Calculated properties

Calculations on F-43m ZrCoBi(110) on F-43m CdS(110) with r2SCAN+rVV10 with HSE06 band edges yield an Ev(ZrCoBi) - Ev(CdS) of 1.87 eV and an Ec(ZrCoBi) - Ec(CdS) of 1.05 eV.
Calculations on Imma Zn2SnO4(011) [spinel (111)] on Cmcm InVO4(011) with r2SCAN+rVV10 with HSE06 band edges yield an Ev(Zn2SnO4) - Ev(InVO4) of 1.41 eV and an Ec(Zn2SnO4) - Ec(InVO4) of -0.42 eV.
With r2SCAN+rVV10 with HSE06 band edges, we obtain for Pnma SrIn2O4(001) on F-43m SiGe(110) an Ev(SrIn2O4) - Ev(SiGe) of -2.60 eV and an Ec(SrIn2O4) - Ec(SiGe) of -0.12 eV.
With r2SCAN+rVV10 with HSE06 band edges, we obtain for the monoclinic Al2O3 (100)/defect chalcopyrite ZnAl2Se4 (100) interface an Ev(Al2O3) - Ev(ZnAl2Se4) of -0.63 eV and an Ec(Al2O3) - Ec(ZnAl2Se4) of 2.77 eV.
With r2SCAN+rVV10 with HSE06 band edges, we obtain for Pnma SnSe(100) on P3121 Te(10-10) an Ev(SnSe) - Ev(Te) of 0.01 eV and an Ec(SnSe) - Ec(Te) of 0.58 eV.
Calculations on R-3 Te4O9(0001) on P-3m1 SrMg2N2(0001) with r2SCAN+rVV10 with HSE06 band edges yield an Ev(Te4O9) - Ev(SrMg2N2) of -2.32 eV and an Ec(Te4O9) - Ec(SrMg2N2) of -1.65 eV.
With r2SCAN+rVV10 with HSE06 band edges, we obtain for the zircon-type GdVO4 (100)/wurtz-stannite AgCd2GaS4 (100) interface (remark: 4f levels left out) an Ev(GdVO4) - Ev(AgCd2GaS4) of -2.29 eV and an Ec(GdVO4) - Ec(AgCd2GaS4) of -0.05 eV.
With r2SCAN+rVV10 with HSE06 band edges, we obtain for the orthorhombic BaSiO3 (001)/InSe (0001) (P-6m2) interface an Ev(BaSiO3) - Ev(InSe) of -0.98 eV and an Ec(BaSiO3) - Ec(InSe) of 4.38 eV.
With r2SCAN+rVV10 with HSE06 band edges, we obtain for the monoclinic Ta2O5 (100)/monoclinic MgV2O6 (001) interface an Ev(Ta2O5) - Ev(MgV2O6) of -0.05 eV and an Ec(Ta2O5) - Ec(MgV2O6) of 0.65 eV.
With r2SCAN+rVV10 with HSE06 band edges, we obtain for the monoclinic Ta2O5 (100)/hexagonal AlN (11-20) interface an Ev(Ta2O5) - Ev(AlN) of -0.64 eV and an Ec(Ta2O5) - Ec(AlN) of -1.60 eV.
With HSE, we obtain for the cubic GaAs (110)/tetragonal InGaP2 (112) [zincblende (110)] interface, coincidence cell 2 (remark: not checked against measurements) an Ev(GaAs) - Ev(InGaP2) of 0.37 eV and an Ec(GaAs) - Ec(InGaP2) of -0.09 eV. Measurements on the interface of GaAs with Ga0.5In0.5P find a conduction band offset of 0.03 eV (in size). Measurements on the interface of In0.5Ga0.5P with GaAs find a valence band offset of 0.24 eV (in size, capacitance profiling).
With r2SCAN+rVV10, we obtain for the chalcopyrite AgAlTe2 (110)/cubic CdSe (110) interface (remark: not checked against measurements) an Ev(AgAlTe2) - Ev(CdSe) of 0.76 eV and an Ec(AgAlTe2) - Ec(CdSe) of 1.42 eV.
With r2SCAN+rVV10 with HSE06 band edges, we obtain for C2/m Zn2V2O7(110) on P63/mmc BN(0001) an Ev(Zn2V2O7) - Ev(BN) of -1.98 eV and an Ec(Zn2V2O7) - Ec(BN) of -4.04 eV.
With r2SCAN+rVV10 with dielectric-dependent hybrid r2SCAN band edges, we obtain for the chalcopyrite MgGeAs2 (110)/chalcopyrite MgGeP2 (110) interface (remark: not checked against measurements) an Ev(MgGeAs2) - Ev(MgGeP2) of 0.49 eV and an Ec(MgGeAs2) - Ec(MgGeP2) of -0.09 eV.
Calculations on the cubic TlBr (110)/rhombohedral InSe (0001) interface with r2SCAN+rVV10 with HSE06 band edges yield an Ev(TlBr) - Ev(InSe) of -0.12 eV and an Ec(TlBr) - Ec(InSe) of 0.61 eV.
Calculations on P-4m2 InGaP2(112) [zincblende (110)] on I-42d AgInS2(110), fit 2 with r2SCAN+rVV10 (remark: not checked against measurements) yield an Ev(InGaP2) - Ev(AgInS2) of 0.25 eV and an Ec(InGaP2) - Ec(AgInS2) of 0.84 eV.
Calculations on Pmc21 ScAlN2(100) [wurtzite (11-20)] on P63/mmc InGaO3(0001) with r2SCAN+rVV10 with HSE06 band edges yield an Ev(ScAlN2) - Ev(InGaO3) of 1.52 eV and an Ec(ScAlN2) - Ec(InGaO3) of 2.43 eV.
Calculations on the rhombohedral MoS2 (0001)/6H SiC (0001)B interface with r2SCAN+rVV10 with HSE06 band edges yield an Ev(MoS2) - Ev(SiC) of 0.18 eV and an Ec(MoS2) - Ec(SiC) of -1.32 eV.
With r2SCAN+rVV10 with HSE06 band edges, we obtain for Pnma LaAsTe(001) on Pnma Sb2Se3(101) an Ev(LaAsTe) - Ev(Sb2Se3) of 0.92 eV and an Ec(LaAsTe) - Ec(Sb2Se3) of 0.04 eV.
With HSE, we obtain for the tetragonal HgCdTe2 (001) [zincblende (100)]/cubic InSb (100) interface (remark: not checked against measurements) an Ev(HgCdTe2) - Ev(InSb) of -0.25 eV and an Ec(HgCdTe2) - Ec(InSb) of 0.12 eV.
With r2SCAN+rVV10 with HSE06 band edges, we obtain for the orthorhombic Sn2S3 (101)/cubic SiGe (110) interface an Ev(Sn2S3) - Ev(SiGe) of -0.74 eV and an Ec(Sn2S3) - Ec(SiGe) of -0.52 eV.
With r2SCAN+rVV10 with HSE06 band edges, we obtain for the cubic AlAs (110)/tetragonal CdSiAs2 (110) interface (remark: not checked against measurements) an Ev(AlAs) - Ev(CdSiAs2) of -0.40 eV and an Ec(AlAs) - Ec(CdSiAs2) of 0.13 eV.
With r2SCAN+rVV10 with HSE06 band edges, we obtain for the columbite CaNb2O6 (110)/monoclinic La2Si2O7 (011) interface an Ev(CaNb2O6) - Ev(La2Si2O7) of -1.32 eV and an Ec(CaNb2O6) - Ec(La2Si2O7) of -2.99 eV.
Calculations on F-43m BAs(110) on R3m BaTiO3(11-20) with r2SCAN+rVV10 with HSE06 band edges yield an Ev(BAs) - Ev(BaTiO3) of 3.26 eV and an Ec(BAs) - Ec(BaTiO3) of 1.35 eV.